Simulation summary

an O vacancy in the near-interface region of SiO₂ on polar-face Al₀.₂₅Ga₀.₇₅N (5.9 Å into the amorphous SiO2 from interface 1, the metal face, (0001), of Al0.25Ga0.75N against SiO2, total charge 0, reaction: among the atoms of Si-Si + a free H atom, a step that forms Si-H) was studied in RPBE (remark: one path at one site in one model; the start was held apart, and is no minimum; not checked against measurements), where its ΔE_rxn equals -2.99 eV. Within HISS, a regular Hf-O bond near the interface of monoclinic HfO2(001) on amorphous SiO2 (0.1 Å into the monoclinic HfO2 from interface 2, total charge 0, reaction: among the atoms of Hf-O + H2, a step that breaks Si-O and H-H and forms Si-H, Si-O and O-H) (remark: one path at one site in one model; not checked against measurements) is found to have a ΔE_rxn of 1.33 eV. Within RPBE, an ordinary bond between two C atoms close to where SiO₂ meets the polar faces of 4H-SiC (interface model 4) (1.1 Å into the 4H-SiC from interface 1, the Si face, (0001), of 4H-SiC against SiO2, total charge 0, reaction: C-C + H2S → C-SH + H-C) (remark: one path at one site in one model; an end point may not be fully relaxed; the path dips below its end; not checked against measurements) is found to have a ΔE_rxn of 1.55 eV. Within HSE06 hybrid DFT, a dangling bond on an As atom bonded to two Ga and one As, near the interface of Al₂O₃ deposited on the As-terminated GaAs(001) surface (1.2 Å into the GaAs from interface 1, the upper As-terminated (001) face of GaAs against Al2O3, total charge 0, reaction: As-H → bare As + H in a nearby bond) (remark: one path at one site in one model; the bonds that change differ from those named; an end point may not be fully relaxed; the path dips below its end; the products have a lower arrangement; not checked against measurements) is found to have a ΔE_rxn of 0.46 eV. V_O near the interface of amorphous Al₂O₃ deposited on monolayer WSe₂ (1.7 Å into the amorphous Al2O3 from interface 1, total charge +2, reaction: H in the O vacancy + H on a nearby anion → the vacancy + H2) was studied in HISS (remark: one path at one site in one model; the vacancy has moved by the end; may include a change elsewhere in the stack; the reactants have a lower arrangement; not checked against measurements), where its ΔE_rxn equals -1.12 eV. trivalent Si center back-bonded to two Si atoms and one O atom near the Si(001)/HfSiO₄ interface (0.6 Å into the Si from interface 2, the lower (001) face of Si against HfSiO4, total charge 0, reaction: Si-Cl + H2O → Si-OH + HCl) was studied in r2SCAN meta-GGA (remark: one path at one site in one model; not checked against measurements), where its ΔE_rxn equals 1.38 eV. Within HSE06 hybrid DFT, a trivalent silicon defect (neighbors: 2 Ge + 1 Si) near the interface of Si-lattice-matched strained Si₀.₇₅Ge₀.₂₅(001) with a HfO₂-on-SiO₂ dielectric (0.6 Å into the Si0.75Ge0.25 from interface 4, the lower (001) face of Si0.75Ge0.25 against SiO2, total charge 0, reaction: Si-F → bare Si + F in a nearby bond) (remark: one path at one site in one model; not checked against measurements) is found to have a ΔE_rxn of 1.77 eV. a Si dangling bond back-bonded to three Si atoms near the HfO₂/Si(001) interface (0.7 Å into the Si from interface 2, the lower (001) face of Si against HfO2, total charge 0, reaction: Si• + HF → Si-F + H) was studied in HISS (remark: one path at one site in one model; the released atom ends up bonded, not free; the reactants have a lower arrangement; a carrier stays in the bands, so the reacting atoms have another charge; not checked against measurements), where its ΔE_rxn equals -1.03 eV. a regular Hf-O bond near the interface of amorphous HfO2 on monolayer WS2 (2.2 Å into the amorphous HfO2 from interface 1, total charge 0, reaction: Hf-O + HF → Hf-F + H-O) was studied in HSE06+D3(BJ) (remark: one path at one site in one model; the start was held apart, and is no minimum; not checked against measurements), where its ΔE_rxn equals -1.31 eV. Within RPBE, an As dangling bond (backed by one Al, one Ga and one In) near the interface of Al2O3 on As-terminated In0.5Ga0.5As(001) (1.0 Å into the In0.5Ga0.5As from interface 2, the lower As-terminated (001) face of In0.5Ga0.5As against Al2O3, total charge 0, reaction: As-H + HCl → As-Cl + H2) (remark: one path at one site in one model; an end point may not be fully relaxed; the path dips below its end; not checked against measurements) is found to have a ΔE_rxn of -0.75 eV. Within HSE06 hybrid DFT, a Ge dangling bond (backed by two Ge and one O) near the interface of SiO2 on Ge(001) (0.6 Å into the Ge from interface 1, total charge 0, reaction: Ge• + HCl → Ge-Cl + H) (remark: one path at one site in one model; the released atom ends up bonded, not free; an end point may not be fully relaxed; may include a change elsewhere in the stack; the path dips below its start; not checked against measurements) is found to have a ΔE_rxn of 0.60 eV. a normal Si-N bond in the near-interface region of the Si₃N₄/Si(001) stack (1.7 Å into the amorphous Si3N4 from interface 2, total charge 0, reaction: among the atoms of Si-N + H2, a step that breaks H-H and forms Si-H and N-H) was studied in HISS (remark: one path at one site in one model; not checked against measurements), where its ΔE_rxn equals 1.42 eV.